First-principles data

a bilayer of MoSSe (Se-Mo-S from the bottom) on MoSSe (S-Mo-Se from the bottom) midway between AbA BaB and AbA CbC stacking (sites lettered from the bottom, anions in capitals) was studied in r2SCAN+rVV10 (remark: not checked against measurements), where its E − E(AbA BaB) equals 23.19 meV per unit cell and its d_int (distance between the layers' facing atomic planes) equals 3.435 angstrom.
an antiparallel bilayer of MoS2 midway between AbA BaB and AbA CbC stacking (sites lettered from the bottom, anions in capitals) was studied in HSE06-D3(BJ) on r2SCAN+rVV10 geometries (remark: not checked against measurements; sensitive to the layer spacing, which this method didn't relax), where its E − E(AbA BaB) equals 29.61 meV per unit cell.
Within r2SCAN+rVV10, an antiparallel bilayer of H-MoTe2 with its upper layer shifted 5/12 of the cell's long diagonal from AbA AcA stacking (sites lettered from the bottom, anions in capitals, AbA BaB is at 1/3) (remark: not checked against measurements) is found to have an E − E(AbA BaB) of 15.32 meV per unit cell and a d_int (distance between the layers' facing atomic planes) of 3.614 angstrom.
Within optB86b-vdW, an antiparallel bilayer of H-WTe2 on H-MoTe2 in AbA AcA stacking (sites lettered from the bottom, anions in capitals, strained to a common lattice) (remark: not checked against measurements; sensitive to the choice of valence shells) is found to have an E − E(AbA BaB) of 100.09 meV per unit cell and a d_int (distance between the layers' facing atomic planes) of 4.138 angstrom.
an antiparallel bilayer of WS2 with its upper layer shifted 5/12 of the cell's long diagonal from AbA AcA stacking (sites lettered from the bottom, anions in capitals, AbA BaB is at 1/3) was studied in r2SCAN+rVV10 (remark: not checked against measurements), where its E − E(AbA BaB) equals 9.42 meV per unit cell and its d_int (distance between the layers' facing atomic planes) equals 3.195 angstrom.
a bilayer of WSSe (S-W-Se from the bottom) midway between AbA BaB and AbA CbC stacking (sites lettered from the bottom, anions in capitals) was studied in r2SCAN+rVV10 (remark: not checked against measurements), where its E − E(AbA BaB) equals 21.82 meV per unit cell, its d_int (distance between the layers' facing atomic planes) equals 3.332 angstrom and its potential step (top vacuum minus bottom vacuum) equals 1367.1 mV.
a bilayer of WSSe (S-W-Se from the bottom) on MoSe2 in AbA CbC stacking (sites lettered from the bottom, anions in capitals, strained to a common lattice) was studied in optB86b-vdW (remark: not checked against measurements; sensitive to the choice of valence shells), where its E − E(AbA BaB) equals 16.81 meV per unit cell and its d_int (distance between the layers' facing atomic planes) equals 3.174 angstrom.
a bilayer of H-WSTe (S-W-Te from the bottom) on MoSe2 midway between AbA BaB and AbA CbC stacking (sites lettered from the bottom, anions in capitals, strained to a common lattice) was studied in RPA@PBEsol on r2SCAN+rVV10 geometries (remark: not checked against measurements; sensitive to the layer spacing, which this method didn't relax), where its E − E(AbA BaB) equals 17.11 meV per unit cell.
a bilayer of WSSe (Se-W-S from the bottom) on WSe2 in AbA AcA stacking (sites lettered from the bottom, anions in capitals, strained to a common lattice) was studied in rev-vdW-DF2 (remark: not checked against measurements; sensitive to the choice of valence shells), where its E − E(AbA BaB) equals 72.97 meV per unit cell and its d_int (distance between the layers' facing atomic planes) equals 3.764 angstrom.
a Janus MoSSe monolayer (Se-Mo-S, S facing up) on a single MoSe2 layer in AbA CbC registry (sites lettered from the bottom, anions in capitals, strained to a common lattice) was studied in RPA@PBEsol on r2SCAN+rVV10 geometries (remark: not checked against measurements; sensitive to the layer spacing, which this method didn't relax), where its E − E(AbA BaB) equals 23.97 meV per unit cell.
Within optB86b-vdW, a bilayer of WSSe (S-W-Se from the bottom) on MoSSe (Se-Mo-S from the bottom) midway between AbA BaB and AbA CbC stacking (sites lettered from the bottom, anions in capitals, strained to a common lattice) (remark: not checked against measurements; sensitive to the choice of valence shells) is found to have an E − E(AbA BaB) of 18.19 meV per unit cell and a d_int (distance between the layers' facing atomic planes) of 3.153 angstrom.
Within optB86b-vdW, a bilayer of H-WSTe (Te-W-S from the bottom) on WSe2 midway between AbA BaB and AbA CbC stacking (sites lettered from the bottom, anions in capitals, strained to a common lattice) (remark: not checked against measurements; sensitive to the choice of valence shells) is found to have an E − E(AbA BaB) of 33.67 meV per unit cell and a d_int (distance between the layers' facing atomic planes) of 3.525 angstrom.